HSE12s predicts that the (0 0 1) surface of Au2GeBi2 in P-1, triclinic (9.0 Å film) (remark: doubtful) has a WF of 4.0 eV.